Relaxed structures from a DFT study of these cases:
- Sn on Ga's site with added H near the interface of amorphous SiO2 on β-Ga2O3(-201)
- Sn on Ga's site near the interface of amorphous SiO2 on β-Ga2O3(-201)

They can include metastable forms and reference structures, such as a clean host or a free molecule. Learned potentials proposed many of the starting structures, and made any amorphous part.

A periodic cell (Ga59HO156Si33Sn, charge +2), relaxed in r2SCAN:
250
Lattice="10.5862 0 0 0.3246 10.5813 0 0 0 27.0751" pbc="T T T"
Ga 4.106 6.829 0.289
Ga 8.005 0.596 0.361
Ga 10.273 2.894 0.62
Ga 1.767 4.767 0.679
O 9.787 1.115 0.849
O 3.517 5.171 0.87
O 5.827 7.171 0.901
O 8.063 9.399 0.897
O 1.423 3.044 1.147
O 8.982 6.543 1.06
O 2.072 0.34 1.228
Ga 6.386 8.839 1.278
O 10.773 8.886 1.269
O 6.963 1.636 1.424
O 3.047 7.998 1.383
O 4.126 2.386 1.477
O 6.309 4.484 1.466
O 5.151 10.111 1.52
O 9.093 3.853 1.594
O 0.852 5.964 1.716
Ga 4.568 4.094 2.21
Ga 0.159 0.084 2.27
Ga 5.328 1.216 2.322
Ga 7.455 3.239 2.296
Ga 6.596 6.114 2.328
Ga 9.044 8.455 2.262
Ga 2.483 2.097 2.401
Ga 1.488 7.552 2.414
Ga 3.53 9.613 2.391
Ga 9.708 5.458 2.53
O 7.206 8.001 2.974
O 0.802 1.516 3.335
O 1.716 9.314 3.328
O 9.536 10.049 3.273
O 2.997 3.671 3.423
O 5.101 5.681 3.408
O 10.047 7.287 3.425
O 3.498 0.745 3.452
O 5.796 2.878 3.455
O 7.971 5.322 3.459
O 6.357 0.122 3.66
O 8.527 2.295 3.687
O 4.523 8.559 3.69
O 10.706 4.401 3.785
O 2.31 6.556 3.815
Ga 8.04 0.608 4.148
Ga 10.238 2.683 4.185
Ga 1.852 4.824 4.213
Ga 4.046 6.88 4.239
Ga 6.195 9.05 4.225
Ga 5.607 3.082 5.248
Ga 1.553 9.419 5.202
Ga 3.42 0.944 5.278
Ga 7.798 5.206 5.283
Ga 9.96 7.306 5.274
O 5.089 1.424 5.897
O 7.282 3.555 5.907
O 1.034 7.785 5.894
O 3.211 9.859 5.867
O 0.068 0.029 6.017
O 9.454 5.668 5.964
O 8.761 8.482 6.046
O 7.897 0.704 6.053
O 2.273 2.138 6.092
O 10.104 2.802 6.079
O 4.455 4.253 6.08
O 1.695 4.917 6.1
O 6.626 6.393 6.07
O 3.873 7.035 6.102
O 6.034 9.16 6.07
Ga 9.419 10.036 7.02
Ga 6.111 0.356 7.078
Ga 0.712 1.551 7.064
Ga 8.321 2.437 7.059
Ga 2.913 3.669 7.092
Ga 10.541 4.526 7.084
Ga 5.069 5.779 7.073
Ga 2.11 6.665 7.064
Ga 7.218 7.921 7.088
Ga 4.25 8.806 7.071
O 9.507 1.205 8.096
O 3.298 5.418 8.113
O 5.47 7.559 8.08
O 2.728 8.188 8.137
O 7.619 9.672 8.075
O 4.883 10.345 8.135
O 6.802 1.847 8.211
O 1.119 3.31 8.161
O 8.985 3.922 8.189
O 0.569 6.062 8.15
O 1.695 0.495 8.336
O 6.087 4.724 8.348
O 10.42 8.973 8.292
O 3.924 2.635 8.389
O 8.205 6.87 8.456
Ga 7.789 5.116 8.838
Ga 9.971 7.276 8.768
Ga 3.379 0.96 8.919
Ga 1.546 9.386 8.851
Ga 5.61 3.049 8.96
Ga 9.347 1.343 9.927
Ga 3.135 5.537 9.947
Ga 5.168 7.722 9.872
Ga 7.387 9.96 9.876
Ga 0.95 3.437 10.015
O 9.11 10.265 10.446
O 4.819 6.023 10.483
O 0.388 1.803 10.614
O 2.614 3.918 10.635
O 6.829 8.284 10.558
O 9.875 7.325 10.673
O 4.157 8.969 10.693
O 1.334 9.455 10.704
O 5.94 0.44 10.827
O 3.112 1.197 10.754
O 5.595 3.259 10.836
O 7.676 5.144 10.765
O 2.061 6.799 10.765
O 10.36 4.589 10.959
O 8.302 2.267 11.314
Sn 8.021 7.017 11.546
Ga 10.264 9.219 11.598
Ga 0.585 6.155 11.698
Ga 4.242 0.013 11.826
Ga 5.668 4.91 11.797
Ga 2.692 8.392 11.777
Ga 1.465 0.735 11.912
Ga 6.404 1.895 12.017
Ga 3.506 2.856 12.037
Ga 8.798 4.066 11.999
H 6.142 8.922 12.041
O 8.718 8.67 12.527
O 6.358 6.438 12.646
O 10.38 0.173 12.67
O 2.958 10.046 12.699
O 4.729 1.607 12.797
O 0.723 7.854 12.835
O 1.919 2.317 12.947
O 4.179 4.452 12.875
O 5.857 9.25 12.938
Ga 9.114 1.395 12.994
O 1.439 5.145 13.04
O 8.974 5.917 13.013
O 3.672 7.298 13.026
O 6.967 3.663 13.192
O 7.462 0.717 13.408
O 9.691 3.088 13.39
Ga 3.079 5.716 13.685
Ga 7.633 9.512 13.717
Ga 0.848 3.538 13.793
Ga 5.383 7.561 13.775
Si 8.435 6.54 14.504
O 7.378 7.829 14.546
Si 0.58 7.888 14.477
Si 6.966 3.837 14.861
O 0.874 9.387 14.944
O 1.675 6.847 15.061
O 9.784 7.245 15.069
O 7.771 5.238 15.202
O 4.811 7.25 15.43
O 7.653 2.527 15.527
O 5.476 3.955 15.509
O 0.719 4.213 15.481
O 9.226 0.35 15.608
O 3.139 5.154 15.677
Si 1.502 5.502 16.004
Si 0.474 10.43 16.117
O 1.106 1.152 16.298
Si 8.092 1.246 16.415
O 3.196 2.777 16.405
Si 4.161 4.064 16.435
Si 4.828 8.032 16.815
O 6.835 0.329 16.874
O 3.88 9.367 16.86
O 6.363 8.477 17.154
Si 2.084 2.008 17.308
O 0.943 5.98 17.403
O 0.504 9.529 17.44
O 8.909 1.698 17.713
O 4.455 4.541 17.951
O 4.217 7.109 18.003
Si 6.735 9.791 18.023
O 2.995 1.06 18.216
O 8.109 4.128 18.172
O 1.273 2.974 18.323
Si 3.785 10.118 18.316
O 9.116 6.429 18.694
Si 4.852 5.879 18.831
O 6.453 6.096 18.771
Si 10.734 6.285 18.796
O 5.344 10.132 18.833
Si 8.446 2.714 18.875
Si 0.975 9.213 18.967
O 7.988 9.531 19.014
Si 7.884 5.449 19.094
O 2.566 9.444 19.161
O 0.721 7.671 19.339
O 7.066 2.183 19.542
Si 0.61 3.446 19.747
O 0.511 5.059 19.759
O 10.531 10.126 19.831
O 9.709 2.814 19.87
O 4.294 5.883 20.34
Si 8.989 9.802 20.279
O 7.87 4.966 20.631
Si 6.918 1.56 21.048
O 8.071 0.447 21.118
O 1.425 3.05 21.055
O 5.454 0.911 21.248
O 9.101 8.552 21.301
O 3.295 10.31 21.728
Si 7.283 4.354 22.024
Si 4.377 5.594 21.958
O 7.314 2.736 22.073
Si 4.13 0.826 22.177
O 3.537 2.308 22.249
O 5.721 4.726 22.179
Si 2.326 3.347 22.365
O 3.011 4.81 22.356
O 0.881 8.803 22.534
Si 9.822 8.659 22.762
Si 2.157 9.791 22.829
O 4.508 6.892 22.923
O 8.264 4.926 23.161
O 1.179 0.591 23.329
O 9.271 10.01 23.488
O 9.32 7.35 23.575
O 4.603 0.472 23.679
O 1.429 3.116 23.721
O 3.066 9.197 24.023
Si 8.263 6.227 24.122
O 6.727 6.648 24.246
Si 0.894 1.741 24.401
Si 5.211 7.171 24.392
O 9.9 1.615 24.748
O 5.505 8.742 24.735
Si 4.405 9.893 24.656
Si 8.982 0.246 24.88
O 8.709 5.803 25.604
O 4.269 6.62 25.574
O 7.659 0.714 25.654
O 1.63 1.458 25.839
O 9.92 9.705 25.909
O 4.067 10.518 26.116
O 0.241 7.229 26.313
O 1.803 9.387 26.334
Si 2.245 0.193 26.66
O 10.712 4.636 26.712
Si 0.371 8.785 26.683
Si 9.784 6.044 26.753

A periodic cell (Ga59HO156Si33Sn), relaxed in r2SCAN:
250
Lattice="10.5862 0 0 0.3246 10.5813 0 0 0 27.0751" pbc="T T T"
Ga 4.111 6.863 0.311
Ga 8.014 0.617 0.382
Ga 10.284 2.909 0.649
Ga 1.777 4.785 0.691
O 9.804 1.125 0.842
O 3.532 5.186 0.839
O 5.842 7.195 0.896
O 8.068 9.416 0.895
O 1.45 3.046 1.114
O 8.978 6.553 1.06
O 2.087 0.343 1.227
Ga 6.395 8.859 1.316
O 10.776 8.903 1.27
O 6.963 1.664 1.418
O 3.048 8.023 1.39
O 4.14 2.398 1.474
O 6.319 4.495 1.455
O 5.156 10.131 1.53
O 9.09 3.881 1.577
O 0.85 6 1.687
Ga 4.581 4.11 2.21
Ga 0.172 0.099 2.287
Ga 5.339 1.234 2.345
Ga 7.465 3.26 2.315
Ga 6.611 6.123 2.324
Ga 9.054 8.48 2.274
Ga 2.497 2.115 2.404
Ga 1.493 7.565 2.441
Ga 3.543 9.627 2.424
Ga 9.714 5.478 2.547
O 7.223 8.014 2.972
O 0.813 1.546 3.316
O 1.725 9.337 3.334
O 9.543 10.075 3.267
O 3.006 3.696 3.397
O 5.101 5.698 3.378
O 10.068 7.308 3.414
O 3.51 0.766 3.459
O 5.807 2.895 3.457
O 7.974 5.325 3.456
O 6.388 0.121 3.643
O 8.557 2.298 3.66
O 0.159 4.392 3.733
O 4.555 8.554 3.679
O 2.342 6.549 3.79
Ga 8.056 0.628 4.18
Ga 10.252 2.698 4.217
Ga 1.871 4.829 4.24
Ga 6.218 9.059 4.246
Ga 4.069 6.883 4.265
Ga 1.554 9.457 5.229
Ga 3.421 0.972 5.299
Ga 5.615 3.11 5.262
Ga 7.8 5.24 5.305
Ga 9.964 7.353 5.282
O 3.233 9.871 5.844
O 5.105 1.438 5.87
O 7.298 3.57 5.881
O 9.49 5.682 5.88
O 1.058 7.8 5.854
O 0.067 0.092 5.987
O 6.597 6.436 6.011
O 8.75 8.556 5.971
O 7.897 0.756 6.06
O 2.268 2.175 6.067
O 10.105 2.841 6.083
O 4.454 4.281 6.066
O 1.709 4.933 6.097
O 3.878 7.049 6.107
O 6.033 9.184 6.07
Ga 9.421 10.086 7.026
Ga 6.112 0.394 7.083
Ga 0.718 1.594 7.092
Ga 8.313 2.509 7.121
Ga 2.919 3.685 7.118
Ga 10.52 4.572 7.103
Ga 5.088 5.787 7.108
Ga 2.12 6.682 7.074
Ga 7.232 7.943 7.072
Ga 4.259 8.827 7.08
O 9.512 1.252 8.104
O 1.117 3.331 8.147
O 3.31 5.426 8.117
O 0.578 6.1 8.104
O 5.479 7.573 8.081
O 2.734 8.213 8.123
O 7.625 9.708 8.052
O 4.895 10.367 8.129
O 6.793 1.874 8.235
O 8.962 4.016 8.167
O 10.469 9.005 8.204
O 1.737 0.511 8.31
O 6.117 4.726 8.339
O 8.275 6.864 8.271
O 3.943 2.623 8.369
Ga 9.991 7.326 8.764
Ga 1.564 9.416 8.878
Ga 3.404 0.963 8.987
Ga 5.604 3.079 9.039
Ga 7.782 5.18 9.016
Ga 7.345 10.134 9.831
Ga 5.038 7.753 9.856
Ga 9.361 1.323 9.963
Ga 0.934 3.444 10.014
Ga 3.158 5.511 9.974
O 9.105 10.225 10.355
O 4.846 6.026 10.463
O 0.411 1.796 10.589
O 2.594 3.901 10.615
O 10.129 7.436 10.606
O 6.584 8.572 10.581
O 4.019 9 10.653
O 1.334 9.529 10.706
O 5.91 0.554 10.833
O 3.125 1.162 10.804
O 7.467 4.555 10.787
O 2.107 6.771 10.785
O 5.332 3.179 10.895
O 10.33 4.598 10.902
Sn 7.984 6.943 11.294
O 8.323 2.142 11.365
H 6.245 8.878 11.492
Ga 10.233 9.185 11.56
Ga 0.563 6.167 11.661
Ga 5.707 4.863 11.788
Ga 2.637 8.391 11.812
Ga 1.462 0.71 11.913
Ga 3.55 2.809 11.995
Ga 8.801 4.016 11.986
Ga 4.58 10.522 11.98
Ga 6.372 1.881 12.134
O 8.679 8.608 12.433
O 10.362 0.138 12.653
O 6.356 6.353 12.691
O 0.752 7.858 12.83
O 2.915 10.025 12.759
O 4.697 1.556 12.904
O 1.919 2.311 12.924
O 4.169 4.424 12.873
O 8.981 5.844 12.922
O 5.783 9.25 12.933
Ga 9.092 1.344 13.005
O 1.403 5.149 13.027
O 3.647 7.295 13.022
O 6.904 3.532 13.241
O 9.683 3.05 13.392
O 7.449 0.676 13.464
Ga 3.075 5.692 13.606
Ga 7.531 9.446 13.566
Ga 5.388 7.573 13.714
Ga 0.84 3.524 13.755
Si 8.389 6.502 14.362
O 7.362 7.801 14.504
Si 0.547 7.857 14.456
Si 6.946 3.804 14.873
O 9.749 7.187 14.98
O 0.84 9.351 14.962
O 7.759 5.206 15.137
O 1.65 6.841 15.077
O 4.803 7.27 15.402
O 0.734 4.173 15.468
O 7.648 2.524 15.594
O 5.472 3.932 15.567
O 9.233 0.35 15.657
O 3.132 5.146 15.696
Si 1.493 5.48 15.976
Si 0.466 10.4 16.123
O 1.117 1.108 16.328
Si 8.084 1.227 16.436
Si 4.14 4.062 16.447
O 3.189 2.762 16.452
Si 4.825 8.031 16.78
O 6.822 0.329 16.925
O 3.884 9.376 16.869
O 6.353 8.464 17.175
Si 2.077 1.981 17.328
O 0.924 5.934 17.393
O 0.499 9.502 17.456
O 8.886 1.666 17.761
O 4.431 4.538 17.977
O 4.213 7.116 17.989
Si 6.722 9.775 18.037
O 8.094 4.12 18.184
O 2.979 1.043 18.264
O 1.245 2.935 18.349
Si 3.784 10.101 18.329
O 9.107 6.424 18.697
Si 4.838 5.887 18.817
O 6.441 6.094 18.786
Si 10.727 6.262 18.773
Si 8.421 2.706 18.887
O 5.337 10.116 18.866
Si 0.98 9.181 18.967
O 7.973 9.514 19.043
Si 7.873 5.448 19.091
O 2.569 9.409 19.176
O 0.72 7.639 19.34
O 7.036 2.202 19.576
Si 0.578 3.434 19.751
O 0.488 5.046 19.759
O 10.542 10.092 19.849
O 9.675 2.814 19.897
O 4.29 5.903 20.338
Si 8.993 9.797 20.28
O 7.868 4.973 20.638
O 8.107 0.465 21.114
Si 6.933 1.557 21.07
O 1.377 3.058 21.08
O 5.493 0.866 21.308
O 9.086 8.559 21.324
O 3.309 10.293 21.729
Si 4.38 5.599 21.944
Si 7.285 4.358 22.024
O 3.544 2.318 22.146
O 7.316 2.739 22.099
Si 4.126 0.831 22.171
O 5.72 4.726 22.177
Si 2.332 3.347 22.344
O 3.015 4.811 22.348
O 0.878 8.799 22.543
Si 9.817 8.67 22.775
Si 2.158 9.788 22.823
O 4.509 6.89 22.918
O 8.261 4.937 23.165
O 1.182 0.598 23.296
O 9.279 10.028 23.499
O 9.312 7.363 23.591
O 4.516 0.552 23.715
O 1.486 3.103 23.731
O 3.058 9.2 24.026
Si 8.263 6.231 24.137
O 6.725 6.646 24.263
Si 0.934 1.729 24.4
Si 5.218 7.201 24.377
O 5.536 8.786 24.616
Si 4.399 9.904 24.647
O 9.941 1.619 24.756
Si 9.005 0.263 24.894
O 8.716 5.8 25.611
O 4.275 6.716 25.581
O 7.687 0.745 25.663
O 1.694 1.423 25.813
O 9.934 9.712 25.907
O 4.094 10.452 26.14
O 0.23 7.239 26.304
O 1.809 9.376 26.334
Si 2.271 0.165 26.674
O 10.723 4.646 26.709
Si 0.374 8.788 26.694
Si 9.791 6.047 26.769

A periodic cell (Ga59HO156Si33Sn, charge +1, net moment 1 μB), relaxed in r2SCAN:
250
Lattice="10.5862 0 0 0.3246 10.5813 0 0 0 27.0751" pbc="T T T"
Ga 4.109 6.833 0.296
Ga 8.011 0.593 0.37
Ga 10.279 2.889 0.629
Ga 1.773 4.764 0.682
O 9.797 1.107 0.845
O 3.526 5.165 0.854
O 5.835 7.168 0.897
O 8.068 9.393 0.894
O 1.436 3.034 1.131
O 8.983 6.537 1.058
O 2.081 0.331 1.225
Ga 6.393 8.834 1.292
O 10.776 8.883 1.266
O 6.965 1.636 1.421
O 3.049 7.997 1.383
O 4.135 2.378 1.473
O 6.316 4.475 1.46
O 5.156 10.106 1.521
O 9.094 3.854 1.584
O 0.852 5.969 1.699
Ga 4.576 4.088 2.208
Ga 0.168 0.077 2.275
Ga 5.335 1.211 2.331
Ga 7.463 3.235 2.304
Ga 6.605 6.104 2.324
Ga 9.053 8.449 2.263
Ga 2.492 2.091 2.398
Ga 1.495 7.543 2.424
Ga 3.539 9.606 2.402
Ga 9.714 5.453 2.536
O 7.218 7.991 2.97
O 0.811 1.514 3.324
O 1.723 9.309 3.327
O 9.542 10.044 3.269
O 3.005 3.668 3.408
O 5.106 5.673 3.396
O 10.058 7.28 3.422
O 3.508 0.74 3.452
O 5.803 2.872 3.454
O 7.975 5.307 3.457
O 6.375 0.106 3.649
O 8.546 2.281 3.671
O 4.541 8.541 3.68
O 0.14 4.384 3.761
O 2.329 6.535 3.798
Ga 8.051 0.602 4.158
Ga 10.251 2.673 4.198
Ga 1.865 4.81 4.227
Ga 4.059 6.867 4.249
Ga 6.209 9.039 4.23
Ga 1.555 9.418 5.211
Ga 3.42 0.942 5.285
Ga 5.61 3.078 5.253
Ga 7.801 5.198 5.292
Ga 9.966 7.306 5.28
O 3.225 9.847 5.848
O 5.099 1.411 5.879
O 7.292 3.537 5.893
O 9.467 5.657 5.936
O 1.051 7.772 5.872
O 0.073 0.036 6.007
O 8.762 8.483 6.033
O 7.904 0.704 6.052
O 2.272 2.138 6.08
O 10.113 2.798 6.076
O 4.451 4.245 6.073
O 1.704 4.907 6.098
O 6.625 6.385 6.065
O 3.88 7.023 6.101
O 6.04 9.15 6.064
Ga 9.43 10.035 7.03
Ga 6.113 0.348 7.064
Ga 0.725 1.546 7.086
Ga 8.328 2.437 7.075
Ga 2.919 3.651 7.115
Ga 10.543 4.524 7.086
Ga 5.073 5.76 7.092
Ga 2.115 6.654 7.07
Ga 7.228 7.908 7.098
Ga 4.257 8.8 7.062
O 9.523 1.208 8.096
O 3.303 5.404 8.113
O 0.568 6.062 8.124
O 5.476 7.552 8.077
O 2.741 8.179 8.132
O 7.627 9.67 8.062
O 4.898 10.331 8.133
O 6.807 1.825 8.228
O 1.127 3.304 8.155
O 8.984 3.932 8.166
O 1.732 0.477 8.329
O 6.094 4.685 8.335
O 10.45 8.963 8.258
O 3.936 2.594 8.385
O 8.211 6.859 8.456
Ga 9.984 7.278 8.786
Ga 7.782 5.097 8.885
Ga 1.562 9.379 8.875
Ga 3.403 0.926 8.988
Ga 5.606 3.025 9.006
Ga 5.031 7.769 9.836
Ga 7.349 10.131 9.823
Ga 9.363 1.354 9.944
Ga 0.955 3.443 10.02
Ga 3.139 5.529 9.961
O 9.09 10.272 10.399
O 4.826 6.048 10.453
O 0.414 1.8 10.596
O 2.62 3.908 10.624
O 6.634 8.512 10.593
O 9.984 7.365 10.658
O 4.039 9.02 10.652
O 1.315 9.486 10.709
O 5.904 0.554 10.813
O 3.128 1.186 10.807
O 7.616 4.963 10.777
O 2.071 6.796 10.757
O 5.502 3.252 10.869
O 10.362 4.597 10.937
O 8.318 2.253 11.319
Sn 8 6.997 11.463
H 6.271 8.851 11.491
Ga 10.233 9.221 11.582
Ga 0.583 6.167 11.692
Ga 5.669 4.923 11.789
Ga 2.642 8.409 11.803
Ga 1.469 0.738 11.924
Ga 3.527 2.842 12.03
Ga 8.81 4.058 11.999
Ga 4.59 10.555 11.963
Ga 6.387 1.922 12.089
O 8.696 8.677 12.495
O 10.368 0.178 12.654
O 6.337 6.425 12.659
O 2.925 10.046 12.746
O 0.735 7.869 12.838
O 4.715 1.609 12.869
O 1.918 2.33 12.946
O 4.17 4.457 12.868
O 5.799 9.288 12.928
Ga 9.102 1.392 12.995
O 1.431 5.161 13.044
O 8.972 5.902 12.984
O 3.647 7.308 13.005
O 6.944 3.628 13.212
O 7.446 0.74 13.409
O 9.69 3.086 13.397
Ga 7.525 9.514 13.614
Ga 3.087 5.724 13.665
Ga 5.369 7.633 13.722
Ga 0.846 3.548 13.785
Si 8.405 6.55 14.452
O 7.36 7.834 14.515
Si 0.558 7.893 14.473
Si 6.956 3.843 14.866
O 9.763 7.238 15.041
O 0.858 9.391 14.952
O 1.659 6.864 15.076
O 7.761 5.243 15.182
O 4.79 7.287 15.394
O 5.47 3.96 15.53
O 0.722 4.212 15.484
O 9.232 0.378 15.626
O 7.644 2.543 15.558
O 3.134 5.167 15.684
Si 1.494 5.511 15.994
Si 0.467 10.435 16.119
O 1.112 1.147 16.318
Si 8.086 1.254 16.421
O 3.19 2.788 16.428
Si 4.15 4.079 16.438
Si 4.819 8.048 16.781
O 6.829 0.344 16.897
O 3.875 9.389 16.858
O 6.351 8.485 17.15
Si 2.081 2.011 17.322
O 0.939 5.972 17.407
O 0.493 9.532 17.446
O 8.895 1.7 17.735
O 4.446 4.555 17.96
O 4.213 7.126 17.982
Si 6.726 9.792 18.02
O 2.992 1.069 18.241
O 8.094 4.14 18.175
O 1.259 2.969 18.341
Si 3.783 10.124 18.317
O 9.112 6.438 18.697
Si 4.843 5.902 18.817
O 6.446 6.116 18.779
Si 10.731 6.287 18.789
O 5.339 10.132 18.843
Si 8.429 2.726 18.878
Si 0.972 9.213 18.963
O 7.977 9.528 19.02
Si 7.875 5.464 19.09
O 2.562 9.444 19.162
O 0.717 7.672 19.341
O 7.047 2.205 19.554
Si 0.59 3.454 19.751
O 0.499 5.067 19.766
O 10.531 10.123 19.839
O 9.686 2.831 19.881
O 4.287 5.909 20.333
Si 8.985 9.807 20.273
O 7.864 4.98 20.631
O 8.078 0.461 21.111
Si 6.919 1.567 21.052
O 1.393 3.061 21.071
O 5.465 0.901 21.268
O 9.09 8.562 21.306
O 3.297 10.309 21.725
Si 4.374 5.604 21.943
Si 7.279 4.362 22.018
O 7.309 2.744 22.082
Si 4.124 0.835 22.17
O 3.534 2.318 22.206
O 5.715 4.732 22.17
O 3.009 4.818 22.346
Si 2.323 3.355 22.356
O 0.877 8.805 22.535
Si 9.816 8.668 22.762
Si 2.154 9.794 22.822
O 4.508 6.895 22.917
O 8.259 4.935 23.158
O 1.178 0.598 23.313
O 9.273 10.023 23.489
O 9.311 7.362 23.578
O 4.564 0.51 23.69
O 1.452 3.116 23.73
O 3.061 9.201 24.02
Si 8.262 6.231 24.125
O 6.724 6.644 24.257
Si 0.912 1.738 24.402
Si 5.212 7.184 24.382
Si 4.402 9.899 24.646
O 5.519 8.761 24.678
O 9.919 1.616 24.758
Si 8.994 0.251 24.886
O 8.716 5.8 25.601
O 4.269 6.661 25.574
O 7.673 0.721 25.66
O 1.661 1.44 25.827
O 9.928 9.699 25.902
O 4.08 10.486 26.124
O 0.24 7.225 26.307
O 1.807 9.377 26.331
Si 2.258 0.175 26.664
O 10.718 4.63 26.707
Si 0.375 8.779 26.684
Si 9.79 6.037 26.757
